Compound & Symmetry & System & Method & Calculated bandgap [eV] \\
\hline
Ge1 Pd3 Si3 Ti1 & Pm, no. 6 & - & vdW-DF-cx & 0.0 \\
Sr2PbSnO6 & C2/m & +4.5% biaxial strain in the (001) plane, other dimensions held & HSE06@PBE & 1.3 \\